Computed values

[HSE06] PaCuCsS4 in P2_1/m, monoclinic: calculated E_g (with SOC) = 0.00 eV